Simulation summary

Crystal & Symmetry & Method & Result \\
\hline
CaBe4CN2 & P4/mmm & HSE06 & theoretical least direct gap 2.21 eV \\
Ba$_{2}$Ni$_{2}$O$_{5}$ & R32 & r²SCAN+U & largest atomic moment 1.81 μB; magnetisation 0.00 T; lead of parallel spins over the best other order -92.5 meV per magnetic atom \\